Simulation summary

Within DFT (PBEsol), ZrGeO4 [I41/a] (-0.5% biaxial strain in the (001) plane) is found to have a total energy per atom referenced to zero strain of 0.872 meV/atom and an avg. in-plane stress (+ = tension) of -2.362 GPa.

cubic Pt₇Al [No. 225] (under 4 GPa pressure) was studied in r2SCAN meta-GGA, where its a-axis lattice constant equals 7.800 Å, its calculated density equals 19.49 g/cm3, its average nearest-neighbor distance equals 2.758 Å, its shortest Pt–X distance (X in the first shell) equals 2.758 Å, its longest Pt–neighbour distance in the first coordination sphere equals 2.758 Å and its volume change equals -1.484 %.

C3H3BrO2 [Cmc21] (at 4 GPa) was studied in rVV10, where its onset of the high-absorption region (α ≥ 10/μm) equals 2.602 eV, its reflectance R at λ = 589 nm equals 17.18 %, its index of refraction n for 589 nm light equals 2.416, its extinction coefficient at 589 nm equals 0.000, its index of refraction n for 193 nm light equals 1.657 and its extinction coefficient at 193 nm equals 0.418.

Within MACE-MPA-0 (machine-learned potential), tetragonal ErPS₄ [No. 141] (remark: without LO-TO splitting) is found to have a top zone-centre optical mode of 486 cm^-1.

tetragonal Ti₅Mo₄Fe [No. 123] was studied in PET-OMat-S (machine-learned potential), where its volume equals 15 A^3/atom.

NbCrN [P4/nmm] was studied in MACE-MPA-0 (machine-learned potential), where its stiffness matrix element C44 equals 94.13 GPa, its Hill-averaged Poisson ratio equals 0.315, its polycrystalline longitudinal elastic wave velocity v_l equals 7.360 km/s, its shear sound speed (polycrystalline) equals 3.827 km/s and its Debye temperature Θ_D from the average sound velocity equals 567.8 K.

Within r2SCAN meta-GGA, Mg3Y2O6 [R3m] is found to have a volume of 14 A^3/atom.

Within r2SCAN meta-GGA, cubic Rb₃CoH₆ [No. 225] (-1.2% (111) biaxial strain) is found to have a median of the optical transition energies of 7.144 eV, a total energy per atom referenced to zero strain of 0.797 meV/atom and an avg. in-plane stress (+ = tension) of -0.606 GPa.

Within optB88-vdW, tetragonal RuRhCo₂Al₄ [No. 139] (-0.75% (001) biaxial strain) is found to have a calculated energy band gap of 0.0 eV.

Ni3AgCu2Al2 [Pmmm] was studied in HSE06 hybrid DFT, where its calculated energy band gap equals 0.0 eV.

AgZnGaSe3 [Cm] (+1% uniaxial strain along [010]) was studied in DFT (PBEsol), where its total energy per atom referenced to zero strain equals 0.423 meV/atom, its σ (uniaxial, tension positive) equals 0.571 GPa and its average DOS within approximately ±0.2 eV of the Fermi level equals 0.036 states/eV per atom.

orthorhombic InGaPAs [No. 25] was studied in PET-OMAD-S (machine-learned potential), where its volume equals 24 A^3/atom.